Calculated properties

1. YCuF2Cl2 [P4mm]: vdW-DF-cx (remark: doubtful) harmonic mean of the directional hole effective masses 1.063 mₑ
2. RhCo [P-6m2], -1.2% biaxial strain in the (10-10) plane: DFT-PBEsol c-axis length 4.088 Å, density 11.10 g cm⁻³, avg. NN distance r_NN 2.541 Å, shortest Rh–X distance (X in the first shell) 2.541 Å, largest Rh–ligand distance in the first coordination shell 2.629 Å, relative change in the (10-10) interplanar spacing 0.879 %
3. O₆SnSr₂Ti [P4/mmm], on the lattice of Ba2TiSnO6: HSEsol computed energy gap 3.17 eV
4. AlMg₂Mn₃Se₈ [R-3m]: MACE-MPA-0 (machine-learned potential) Voigt–Reuss–Hill shear modulus 16.68 GPa, Young's modulus E in the Hill approximation 45.71 GPa, stiffness matrix element C11 90.98 GPa, stiffness matrix element C12 46.47 GPa, stiffness matrix element C13 38.70 GPa, stiffness matrix element C33 98.27 GPa
5. Ba₂O₉SrTi₃ [P4mm], +2.4% biaxial strain in the (001) plane: rigid-ion Morse (force field) (remark: doubtful) strain energy per atom 9.368 meV per atom, average in-plane stress (tensile positive) 4.803 GPa
6. MoN₆W₅ [P-6m2], at 5 GPa: RPBE N(E) within ~0.4 eV of E_F 0.525 states/eV per atom
7. F₂Na₅P [P4/mmm], at 9 GPa: r2SCAN+D3(BJ) unit-cell parameter a 4.263 Å, c-axis length 6.712 Å, density 2.504 g cm⁻³, avg. NN distance r_NN 2.229 Å, shortest Na–X distance (X in the first shell) 2.137 Å, largest Na–ligand distance in the first coordination shell 2.159 Å
8. Hf₂N₅Ti₂V [I4mm]: PET-OMat-S (machine-learned potential) (remark: without LO-TO splitting) highest optical phonon frequency at Γ 618 cm^-1